crystal & symmetry & case & theory & remark & result \\
\hline
thallium osmium oxide (Tl₄OsO₅) & I4 & - & rev-vdW-DF2 & - & density 9.18 g/cm³; energy above competing phases 65 meV/atom \\
magnesium nitride (Mg₃N₂) & R3m & (0001)-oriented surface & r²SCAN & may be polar & surface energy 1.5 J/m2 \\